a neutral Cl atom interacting with a neutral Zr atom in vacuum (spin-polarized (unrestricted), lowest state found) was studied in scalar-relativistic r2SCAN, where its ⟨S²⟩ value at R = 0.6 Å equals 0.75, its ⟨S²⟩ value at R = 0.7 Å equals 0.75, its ⟨S²⟩ value at R = 0.8 Å equals 0.76, its ⟨S²⟩ value at R = 0.9 Å equals 0.75, its ⟨S²⟩ value at R = 1 Å equals 3.76 and its ⟨S²⟩ value at R = 1.1 Å equals 0.76. a neutral Ni atom interacting with a neutral Ga atom in vacuum (spin-polarized (unrestricted), lowest state found) was studied in scalar-relativistic r2SCAN, where its ⟨S²⟩ value at R = 0.6 Å equals 0.75, its ⟨S²⟩ value at R = 0.7 Å equals 3.76, its ⟨S²⟩ value at R = 0.8 Å equals 3.75, its ⟨S²⟩ value at R = 0.9 Å equals 3.76, its ⟨S²⟩ value at R = 1 Å equals 3.77 and its ⟨S²⟩ value at R = 1.1 Å equals 1.05. Within scalar-relativistic r2SCAN, an isolated pair of neutral F and Tl atoms (lowest electronic state found, spin-unrestricted) is found to have a ⟨S²⟩ value at R = 0.25 Å of 2.01, a ⟨S²⟩ value at R = 0.3 Å of 2.01, a ⟨S²⟩ value at R = 0.35 Å of 2.01, a ⟨S²⟩ value at R = 0.4 Å of 2.01, a ⟨S²⟩ value at R = 0.45 Å of 2.01 and a ⟨S²⟩ value at R = 0.5 Å of 2.01. a neutral Ar atom interacting with a neutral Pt atom in vacuum (spin-polarized (unrestricted), lowest state found) was studied in scalar-relativistic r2SCAN, where its ⟨S²⟩ value at R = 0.3 Å equals 0.00, its ⟨S²⟩ value at R = 0.35 Å equals 0.00, its ⟨S²⟩ value at R = 0.4 Å equals 0.00, its ⟨S²⟩ value at R = 0.45 Å equals 0.00, its ⟨S²⟩ value at R = 0.5 Å equals 0.00 and its ⟨S²⟩ value at R = 0.6 Å equals 0.00.